Ga3 Rh4 Sc1 (R-3m) | HSE | density of states within about 0.4 eV of the Fermi level 0.220 states/eV per atom
La3 N3 Ni2 P2 (I4/mmm) | vdW-DF2 | theoretical band gap 0.00 eV
Hf1 In1 Pd2 (P4/mmm) | GGA-PBEsol | density of states within about 0.4 eV of the Fermi level 0.501 states/eV per atom
S2 Se2 Sn1 Zr1 (Cm), neutral S-on-Sn antisite defect, 24 atoms per supercell, pure elements as reference | DFT-LDA | defect formation energy 1.73 eV